HfAgCu4 [F-43m] was studied in DFT-LDA, where its N(E) within ~0.2 eV of EF equals 0.531 states/eV per atom. K3RbZnAs2 [R3m] was studied in MN15-L, where its hole effective mass (harmonic mean over directions) equals 2.037 m0. GeC2N4 [Pn-3m] was studied in HSE06 hybrid DFT, where its computed energy gap equals 5.67 eV. HfTa2V3N6 [P-6m2] was studied in r2SCAN+SOC, where its N(E) within ~0.4 eV of EF equals 0.338 states/eV per atom. Within DFT (PBEsol), SnGe5N8 [F-43m] is found to have a K0 of 219 GPa. RbBe2F5 [C2] (+1.5% shear deformation between [010] and [100]) was studied in HSE06+BSE, where its electron–hole binding energy of the lowest direct excitonic state equals 1.951 eV, its first bright exciton energy EX equals 7.665 eV and its refractive index at 589 nm including excitonic effects equals 1.425. When unstrained RbBe2F5 (phase not stated) is measured, the refractive index is 1.332 (mean index). Within DFT (PBEsol), Hf4NiAl [I422] is found to have a C33 of 164.3 GPa, a C44 of 18.79 GPa, a Poisson's ratio νH in the Hill approximation of 0.413, an aggregate compressional wave velocity VP of 3.642 km/s, a polycrystalline shear wave velocity of 1.403 km/s and a θD^el of 179.4 K. Within HSE06 hybrid DFT, YAlO3 [R-3c] (+1.2% biaxial strain in the (0001) plane) is found to have a computed Eg (direct) of 6.716 eV, a strain energy of 4.382 meV per atom and a mean in-plane normal stress in the tension-positive convention of 6.037 GPa. YTaGe [P4/nmm] was studied in DFT (PBEsol), where its lowest zone-center optical phonon frequency (negative if imaginary) equals 112.5 cm^-1, its phonon-limited basal-plane resistivity at room temperature equals 52.17 uOhm cm, its phonon contribution to the c-axis resistivity at room temperature equals 83.62 uOhm cm, its e-ph coupling constant equals 0.561 and its mean free path le of conduction electrons at room temperature equals 3.064 nm. Within HSE06 hybrid DFT, Li6S2Se [I4/mmm] is found to have a V/N of 16.0 Å³ per atom. Sc2Al3AgSe8 [Imm2] was studied in HSE06 hybrid DFT, where its computed energy gap equals 1.13 eV. Within HSE06 hybrid DFT, Hf2GaSb3 [P-4m2] (under 6 GPa) is found to have a V/N of 20.9 Å³ per atom.